DFT results

methylated amorphous SiO2 with 2.8 Si-CH3/nm² and 1.4 OH/nm² (model of SiOCH), butylphosphonic acid adsorbed, 1.45 nm² surface unit cell | transition-state theory on ωB97M-V//r²SCAN+rVV10 (remark: not checked against measurements; one patch of a glass that a learned potential made; the slab may have a lower form) | Arrhenius parameter E_a of molecular desorption at 250 °C 1.20 eV | log10[k_des,mol (s⁻¹)] at 150 °C 5.1 | log10[k_des,mol (s⁻¹)] at 250 °C 7.9 | log10[k_des,mol (s⁻¹)] at 350 °C 9.7 | log10[k_des,mol (s⁻¹)] at 450 °C 11.0